Simulation summary

Calculations on the reactant complex of the gas-phase ligand exchange IrCl3 + AlH(CH3)2 → IrHCl2 + Al(CH3)2Cl (triplet) with ωB97X-D3(BJ) yield a spin density summed over the first reactant's atoms of 1.91.